[ωB97X-D3(BJ)] gaseous TaF4(SMe)⁻, doublet, anion of: tetrafluoro(methanethiolato)tantalum: largest F-Ta-S angle = 112 degrees